* SnPbSr2O (space group P4/mmm, No. 123): optPBE-vdW bulk modulus B 47 GPa
* TlAg2AsS4(010) slab (space group I222, No. 23), 10.2 Å thin film: WC (remark: doubtful: it includes the strain energy of another functional's geometry) surface energy 0.22 J/m²
* Mo2AlC (space group R3m), (11-20) surface, 9.0 Å film: LDA vacuum work function 4.39 eV
* Co2ZnSi (space group P4/mmm), (110) surface, 3.8 Å film: PBEsol surface energy 2.30 J/m²
* TiHf2Ge2 (space group C2/m, No. 12): r²SCAN enthalpy of formation -0.62 eV atom⁻¹
* CuPt8 (space group I4/mmm, No. 139): SevenNet-l3i5 (machine-learned potential) cell volume per atom 15.4 A^3/atom
* RuOsP4 (space group P2/m, No. 10), cobalt at the ruthenium position (Co_Ru), substituted fraction x = 1/8: PBEsol total spin magnetic moment of the cell 1 Bohr magnetons, maximum spin magnetic moment on a single atom 0.579 Bohr magnetons
* TiTa2Ba3O9 (space group P-3m1, No. 164), sulfur at the oxygen position (S_O) (next to 2 Ta), substituted fraction x = 1/27: HSE06 electronic density of states near the Fermi level (within about 0.4 eV) 0.214 states/eV per atom
* Al2Co4NbTi (space group P4/mmm, No. 123): rSCAN net spin moment 0.38 Bohr magnetons per atom
* Ti3Sn (space group Pm-3m), Mn substituting for Ti, 1 in 24: rev-vdW-DF2 (remark: doubtful: the result may owe much to the strain of another method's geometry) total spin magnetic moment of the cell 2.476 Bohr magnetons
* Ge2BiTaO6 (space group P1, No. 1): r2SCAN+rVV10 (remark: doubtful: the cells may differ in a second way, such as a distortion that only some of them made, so their differences needn't come from the stated change) computed electronic band gap 2.39 eV
* ordered Ge0.5Si6.5C (space group Cm, No. 8), neutral interstitial oxygen (O_i), 32-atom supercell, referenced to the pure elements: MACE-MPA-0 (machine-learned potential) E_f -3.12 eV
* Ni3PtCoFe3 (space group Fmmm, No. 69), neutral platinum vacancy (V_Pt), cell size N_atoms = 32: HSE06 electronic density of states near the Fermi level (within about 0.4 eV) 0.290 states/eV per atom, spin polarization near the Fermi level -32.77 %, total spin magnetic moment of the cell 55.64 Bohr magnetons, maximum spin magnetic moment on a single atom 3.377 Bohr magnetons
* Y2FrF7 (space group Cmmm, No. 65), neutral fluorine vacancy (V_F) (site 1 of 3), 30-atom supercell, referenced to the pure elements: HSE06 E_f 6.73 eV
* In3Cu (space group P2_1/m, No. 11): LDA (remark: doubtful: it includes the strain energy of another functional's geometry) enthalpy of formation 0.03 eV atom⁻¹
* Mo3Ru2Ni (space group P-6m2), neutral Ru vacancy, 54-atom cell: LDA electronic density of states near the Fermi level (within about 0.4 eV) 0.935 states/eV per atom
* Al13Ba7 (space group P-3m1, No. 164), lanthanum at the barium position (La_Ba) (site 2 of 4), substituted fraction x = 1/14: r²SCAN substitution energy E_sub -0.68 eV
* Te4O9 (space group R-3), Cu substituting for Te (6-fold site), 1 in 8: MS2 (remark: doubtful: the moment doesn't fit the electron count, so bands are partly filled on this k-mesh) total spin magnetic moment of the cell 0.555 Bohr magnetons, maximum spin magnetic moment on a single atom 0.076 Bohr magnetons
* AgPdY2(110) slab (space group P4/mmm, No. 123), 9.9 Å thin film: r2SCAN+rVV10 vacuum work function 3.27 eV
* Sc6GeS5 (space group C2/m, No. 12), boron at the sulfur position (B_S) (site 3 of 3), substituted fraction x = 1/20: r²SCAN (remark: doubtful) substitution energy E_sub 2.61 eV
* Pt2B (space group Pnnm), (010) surface, 5.6 Å film: vdW-DF3-opt1 vacuum work function 5.33 eV
* NbZrCGe (space group P-3m1, No. 164): PBEsol electronic density of states near the Fermi level (within about 0.4 eV) 0.386 states/eV per atom
* Bi6SeS5Te3 (space group Cm, No. 8): GAM effective mass of electrons 0.19 mₑ
* TaK7As4 (space group Pmn2_1, No. 31), neutral arsenic vacancy (V_As) (8-fold site), 24-atom supercell, referenced to the pure elements: LDA (remark: doubtful: it includes the strain energy of another functional's geometry) E_f 3.56 eV
* VNbB (space group I4/mmm, No. 139), neutral boron vacancy (Vac_B), cell size N_atoms = 30: r²SCAN electronic density of states near the Fermi level (within about 0.4 eV) 0.495 states/eV per atom
* KH3O2 (space group P2_1/c, No. 14), neutral oxygen vacancy (V_O) (3-fold site), cell size N_atoms = 24: RS-DDH computed largest energy gap near the Fermi level 7.745 eV, computed energy separation between the highest filled and lowest empty states 7.745 eV
* Rb3HCl2, (11-20) slab, ~9 Å thick ({110} of the parent cubic lattice): PBEsol unit cell dimension a 7.789 Å, unit cell dimension b 11.07 Å, separation of the outermost nuclei along the surface normal 6.874 Å
* HCuTlSO5 (space group P2_1/m, No. 11), neutral oxygen vacancy (V_O) (site 1 of 4), cell size N_atoms = 36: AM05 total spin magnetic moment of the cell 2 Bohr magnetons, maximum spin magnetic moment on a single atom 0.582 Bohr magnetons
* Ba2MgAu (space group R3m), (11-20) surface, 4.7 Å film: r²SCAN surface energy 0.38 J/m²
* BiIn4AuNi6 (space group P-6m2, No. 187), lead at the indium position (Pb_In) (site 2 of 3), substituted fraction x = 1/12: r2SCAN+SOC electronic density of states near the Fermi level (within about 0.4 eV) 0.522 states/eV per atom
* NiFeZrSi2 (space group I-4m2, No. 119): r²SCAN enthalpy of formation -0.66 eV atom⁻¹
* TaNbC2 (space group P31m), neutral Ta interstitial, 36-atom cell: r²SCAN electronic density of states near the Fermi level (within about 0.4 eV) 0.449 states/eV per atom